{"compound": "As2BaTa", "space_group": "P63/mmc, hexagonal", "method": "r2SCAN meta-GGA", "formation energy per atom [eV per atom]": -0.8}